crystal	symmetry	system	theory	remark	median speed (heat carriers along the worst direction) [km/s]	median lifetime (heat carriers along the worst direction) [ps]
Rb$_2$CoFeS$_4$	No. 70	at T = 300 K	r2SCAN+rVV10	These force constants put the top of the spectrum at 394 cm⁻¹, where frozen waves give 440, so the fit is doubtful	1.2	6.6
Cu$_2$HfTe$_3$	No. 12	at T = 300 K	r2SCAN	-	1.2	34